Compound	Space group	System	Functional	Remark	Ionisation energy [eV]	experimental value
trigonal Ca1 Mg2 Sb2	P$\bar{3}$m1	(0001) slab, 22.4-Å-thick slab	r2SCAN+rVV10	-	4.03	-
orthorhombic ordered Ga$_{0.6}$Al$_{0.4}$P$_{0.2}$Sb$_{0.8}$	Imm2	(100) slab, 8.5-Å-thick slab	DFT-PBE	-	4.58	-
orthorhombic Al1 As2 Ga2 Sb1	Imm2	(100) slab, 8.3-Å-thick slab	DFT-HSE06	-	5.20	-
rock-salt gallium nitride	-	(001) slab, 6.3-Å-thick slab	DFT-r2SCAN	-	4.72	GaN (P63mc): ionisation energy 7.5 eV (p-type; sum of electron affinity and band gap)
SnSiGe2	P3m1	(11-20) surface, 6.2 Å film, hydrogen-capped	DFT-PBE	-	5.03	-
tetragonal ordered Ba$_{0.5}$Sr$_{0.5}$Hf$_{0.5}$Zr$_{0.5}$O$_{3}$	I$\bar{4}$	(100) slab, 8.8-Å-thick slab	DFT-PBEsol	-	5.77	-
CdCl2	R-3m	sheet, 2 layers	DFT-PBE	-	7.98	-
cubic germanium dioxide	Pa$\bar{3}$	(001) slab, 7.1-Å-thick slab	DFT-r2SCAN	-	8.36	-
monoclinic In6 S3 Se2 Te1	Cm	nanosheet, 2-layer	DFT (LDA)	doubtful	6.08	-
orthorhombic silica	Pna2$_{1}$	(100) slab, 12.7-Å-thick slab	DFT-PBEsol	-	6.93	SiO2 (amorphous): ionisation energy 9.4 eV
MgO	-	(110) film, about 7 Å thick, with Zn for the outermost Mg	HSE06@PBE	-	7.10	-
cubic ordered Sn$_{0.5}$Ge$_{0.5}$	F$\bar{4}$3m	(110) slab, film thickness: 6.5 Å, termination: H	DFT-r2SCAN	-	4.75	-
orthorhombic ordered GaP$_{0.4}$As$_{0.6}$	Imm2	(100) slab, 3.9-Å-thick slab	HSE06@PBE	-	5.80	-
InI	Cmcm	sheet, 2 layers	DFT-PBEsol	-	4.79	-
tetragonal ordered Ga$_{0.8}$Al$_{0.2}$P$_{0.2}$As$_{0.8}$	I$\bar{4}$m2	(100) slab, 8.0-Å-thick slab	r2SCAN+rVV10	-	5.37	-
rhombohedral ordered Ga$_{0.2}$Al$_{0.8}$P$_{0.2}$As$_{0.8}$	R3m	(11$\bar{2}$0) slab, 8.0-Å-thick slab	PBEsol+D3(BJ)-ATM	-	5.34	-
zinc-blende cadmium oxide	-	(110) slab, 5.4-Å-thick slab	DFT-PBE	-	5.49	-
orthorhombic Ge3 Si2 Sn1	Imm2	(010) slab, film thickness: 18.0 Å, termination: H	DFT (LDA)	-	4.24	-
rhombohedral potassium metaantimonate	R$\bar{3}$	(10$\bar{1}$1) slab, 18.2-Å-thick slab	r2SCAN+D3(BJ)	-	5.02	-
Nb2Se3	P21/m	(010) surface, 5.2 Å film	DFT (LDA)	-	5.02	-
wurtzite Si$_{0.5}$Ge$_{0.5}$	P6$_{3}$mc	(11$\bar{2}$0) slab, film thickness: 3.9 Å, termination: H	DFT-r2SCAN	-	5.71	-
rhombohedral ordered Hg$_{0.8}$Zn$_{0.2}$Se	R3m	(11$\bar{2}$0) slab, 4.3-Å-thick slab	DFT-PBEsol	-	5.41	-
CdZn2Se3	P63mc	(10-10) surface, 3.5 Å film	HSE06@PBE	-	6.16	-
chalcopyrite zinc germanium phosphide	-	(110) slab, 7.8-Å-thick slab	DFT-PBE	-	5.34	-